At the vdW-DF2 level, orthorhombic ZrNAt (Pmmn) (remark: without LO-TO splitting) shows a highest zone-center phonon of 574 cm-1.

At the SCAN+rVV10 level, AlN (Fm-3m) shows a hole mass (harmonic mean over directions) of 0.555 m_e.

At the vdW-DF2 level, trigonal ordered CdSe₀.₅Te₀.₅ (P3m1) (+1.5% shear strain between [0001] and [11-20]) shows an energy relative to the unstrained cell of 0.222 meV/atom and a shear stress of 0.135 GPa.

At the r²SCAN level, monoclinic Cd₂HgZnSe₄ (Pm) shows an energy relative to the Amm2 order of -1.815 meV/atom.

At the PBEsol level, trigonal HgPbSe (P3m1) shows a shear modulus (Hill average) of 11.91 GPa, a Young's modulus (Hill average) of 30.69 GPa, an elastic constant C11 of 44.80 GPa, an elastic constant C12 of 9.62 GPa, an elastic constant C13 of 19.99 GPa and an elastic constant C33 of 29.60 GPa.

At the rVV10 level, monoclinic C₁₄H₂₄N₂NiO₁₅P₄ (C2/c) (at 4 GPa) shows a longest distance from O to its first shell of neighbours of 1.828 Å and a change in volume of -11.33 %.

According to GLLB-SC, triclinic C₁₆H₄F₆P₂Se₂ (P1̄) has a computed band gap of 2.27 eV.

At the r²SCAN level, monoclinic CsRb₃Cu₂Sn₂ (Pm) (+1% biaxial strain in the (010) plane) shows a volume of 40.3 Å³/atom.

According to SevenNet-l3i5 (machine-learned potential), cubic ReCo₂Ge (Fm3̄m) has a formation energy of 0.12 eV/atom.

According to PBEsol, rhombohedral Zr₄MoN₅ (R3̄m) has a volume of 11.4 Å³/atom.

According to PBEsol, orthorhombic KAlO₂ (potassium aluminate) (Pbca) (+1.6% biaxial strain in the (001) plane, other dimensions held) has a computed smallest direct gap of 3.917 eV.

According to r²SCAN, tetragonal Fe₂CoB₂ (P4/mbm) (remark: doubtful) has an orbital moment of the most magnetic element of 0.042 μB.

According to PBEsol, triclinic CsRbSb₂O₅ (P1) (on the lattice of CsRbBi2O5) has a computed band gap of 2.79 eV.

At the rev-vdW-DF2 level, NbOBrI2 (C2/m) (+1% biaxial strain in the (010) plane) shows a volume of 29.7 Å³/atom.

According to WC, rocksalt gallium phosphide (Fm3̄m) has a density of states within about 0.2 eV of the Fermi level of 0.534 states/eV per atom and a mean Fermi velocity of 8.397 10⁵ m/s.

According to mBJ, tetragonal B₂AsP (P4̄m2) has an electron effective mass of 0.36 m_e.